DFT results

- a-SiO<sub>2</sub> (4.1 OH/nm²), H2 adsorbed on a full inhibitor layer of 1,2,4-triazole (bound by triazole + OH* → C2H2N3* + H2O; 3.4 per nm²), supercell area of 1.45 nm²: ωB97M-V//r2SCAN+rVV10 (remark: r2SCAN+rVV10 missed its lab check on layers' densities and losses; one patch of a glass that a learned potential made; the slab has a lower form) molecular adsorption energy (negative if bound) -0.09 eV